| Compound | Symmetry | Method | Remark | Result |
|---|---|---|---|---|
| GeHf5N8 | #6 | DFT-r2SCAN | doubtful | directionally averaged hole effective mass (harmonic mean) 1.681 mₑ |
| GeGa2Te4 | I-4m2 | DFT-PBE | - | electronic DOS in a window of about ±0.2 eV centered on the Fermi energy 0.591 states/eV per atom |